Simulation summary

BuPO3H2 adsorbed on amorphous Al2O3 with 7.2 OH per nm², non-dissociative adsorption, θ = 0.45 nm⁻²
functional: r2SCAN+rVV10
remark: one small patch, and a learned potential made the glass; the surface is metastable, as it has a lower form
net charge of the adsorbed species by Bader partitioning: -0.10 e
vacuum level shift ΔE$_{vac}$ due to adsorption: -0.27 eV

CH$_{2}$F$_{2}$ on trimethylsilylated α-cristobalite SiO$_{2}$(101) (2.4 OSiMe3 and 2.4 OH per nm²), non-dissociative adsorption, θ = 0.61 nm⁻²
functional: r2SCAN+rVV10
remark: one of several forms of this termination
net charge of the adsorbed species by Bader partitioning: -0.02 e
vacuum level shift ΔE$_{vac}$ due to adsorption: 0.15 eV

CH$_{3}$CH$_{2}$CH$_{2}$C(ads) on TiN(100) with N/Ti termination
functional: rev-vdW-DF2
net charge of the adsorbed species by Bader analysis: -0.26 e
adsorption-induced work function change at a coverage of one adsorbate per 1.07 nm²: -0.04 eV
largest harmonic frequency of the adsorbed species: 3008 cm^-1

SiH$_{2}$Cl$_{2}$ on free-standing graphene, non-dissociative adsorption, θ = 0.77 nm⁻²
functional: r2SCAN+rVV10
net charge of the adsorbed species by Bader partitioning: 0.00 e
Φ(with adsorbate) − Φ(without adsorbate): -0.05 eV